Simulation summary

PBEsol predicts that a neutral Zn-on-Te antisite in Zn2TeSe in P-4m2 (32-atom cell, from the pure elements) has a defect formation energy of 2.75 eV.